DFT results

zinc-blende gallium(III) arsenide, Mn_i defect, in the lowest form on its migration path / PBEsol (remark: the same calculation in r2SCAN missed its lab check) / relaxation volume (charge +2, Fermi level at the valence band top) 16.0 Å³ / relaxation volume (charge +2, Fermi level at the conduction band bottom) 50.2 Å³
Mo-Al compound Mo3Al [Pm-3n], H bound to the Al vacancy, H next to 3 Mo / r2SCAN (remark: rough, from a coarse k-mesh) / relaxation volume -4.6 Å³